First-principles data

According to AM05, Ga$_{5}$AlN$_{6}$ in Pm has a calculated max. energy gap near E$_{F}$ of 2.122 eV and a calculated occupied-unoccupied gap of 2.122 eV. According to DSH, Ge substituting for C in SrMgC2O6 in R-3 (1 in 8) has a calculated max. energy gap near E$_{F}$ of 8.643 eV and a calculated occupied-unoccupied gap of 8.643 eV.